DFT results

La₂Pd₂Au [#127] was studied in r2SCAN meta-GGA, where its lanthanum 5d occupation number per atom equals 2.1, its occupied La 5d band centre relative to EF equals -2.48 eV, its lanthanum 4f occupation number per atom equals 0.2, its occupied La 4f band centre relative to EF equals -2.48 eV, its palladium 4d occupation number per atom equals 9.2 and its occupied Pd 4d band centre relative to EF equals -3.38 eV. half-Heusler TiPtGe was studied in r2SCAN meta-GGA, where its titanium 3d occupation number per atom equals 2.8, its VBM-referenced center of mass of the occupied Ti 3d partial DOS equals -1.91 eV, its platinum 5d occupation number per atom equals 8.8, its VBM-referenced center of mass of the occupied Pt 5d partial DOS equals -4.22 eV, its germanium 4s occupation number per atom equals 1.5 and its VBM-referenced center of mass of the occupied Ge 4s partial DOS equals -8.77 eV. Mg₂Pd₃Cu₂ [#12] was studied in r2SCAN meta-GGA, where its palladium 4d occupation number per atom equals 9.6, its occupied Pd 4d band centre relative to EF equals -3.01 eV, its copper 3d occupation number per atom equals 9.8 and its occupied Cu 3d band centre relative to EF equals -2.66 eV. RbK₂TlF₆ [#14] was studied in r2SCAN meta-GGA, where its rubidium 4p occupation number per atom equals 6.0, its VBM-referenced center of mass of the occupied Rb 4p partial DOS equals -6.96 eV, its potassium 3p occupation number per atom equals 6.0, its VBM-referenced center of mass of the occupied K 3p partial DOS equals -9.72 eV, its thallium 6s occupation number per atom equals 0.6 and its VBM-referenced center of mass of the occupied Tl 6s partial DOS equals -4.05 eV. Within r2SCAN meta-GGA, Hf₃Ru₄Ga [#166] is found to have a gallium 4p occupation number per atom of 2.2 and an occupied Ga 4p band centre relative to EF of -3.34 eV. Within r²SCAN+rVV10, K4La3US8 [R-3m] is found to have a potassium 3p occupation number per atom of 6.0, a VBM-referenced center of mass of the occupied K 3p partial DOS of -14.87 eV, a lanthanum 5d occupation number per atom of 1.7, a lanthanum 4f occupation number per atom of 0.2, a VBM-referenced center of mass of the occupied La 4f partial DOS of -2.98 eV and a uranium 6d occupation number per atom of 1.9. Within r²SCAN+U, Rb₃Y₃NpO₈ [#166] is found to have a neptunium 5f occupation number per atom of 3.8, a VBM-referenced center of mass of the occupied Np 5f partial DOS of -0.97 eV, an oxygen 2p occupation number per atom of 5.0 and a VBM-referenced center of mass of the occupied O 2p partial DOS of -3.05 eV. NH₄CuCl₃ [#115] was studied in r²SCAN+U, where its nitrogen 2p occupation number per atom equals 4.2, its occupied N 2p band centre relative to EF equals -7.99 eV, its hydrogen 1s occupation number per atom equals 0.5, its occupied H 1s band centre relative to EF equals -7.99 eV, its copper 3d occupation number per atom equals 9.5 and its occupied Cu 3d band centre relative to EF equals -3.21 eV. C₇H₈AgN₅O₃ [#2] was studied in r²SCAN+rVV10, where its silver 4d occupation number per atom equals 9.8, its VBM-referenced center of mass of the occupied Ag 4d partial DOS equals -2.12 eV, its carbon 2p occupation number per atom equals 2.6, its VBM-referenced center of mass of the occupied C 2p partial DOS equals -5.94 eV, its oxygen 2p occupation number per atom equals 4.5 and its VBM-referenced center of mass of the occupied O 2p partial DOS equals -3.64 eV. Ag₂CoScF₇ [#74] was studied in r²SCAN+U, where its silver 4d occupation number per atom equals 10, its VBM-referenced center of mass of the occupied Ag 4d partial DOS equals -1.24 eV, its cobalt 3d occupation number per atom equals 7.1, its VBM-referenced center of mass of the occupied Co 3d partial DOS equals -2.16 eV, its scandium 3d occupation number per atom equals 1.0 and its VBM-referenced center of mass of the occupied Sc 3d partial DOS equals -5.12 eV. NiSb2 [Pnnm] was studied in r2SCAN meta-GGA, where its nickel 3d occupation number per atom equals 8.9, its occupied Ni 3d band centre relative to EF equals -2.52 eV, its antimony 5s occupation number per atom equals 1.8, its occupied Sb 5s band centre relative to EF equals -9.49 eV, its antimony 5p occupation number per atom equals 3.3 and its occupied Sb 5p band centre relative to EF equals -3.39 eV. Ni5Rh2Pd2 [P-1] was studied in r2SCAN meta-GGA, where its nickel 3d occupation number per atom equals 8.7, its occupied Ni 3d band centre relative to EF equals -2.15 eV, its rhodium 4d occupation number per atom equals 8.3, its occupied Rh 4d band centre relative to EF equals -3.02 eV, its palladium 4d occupation number per atom equals 9.3 and its occupied Pd 4d band centre relative to EF equals -3.43 eV.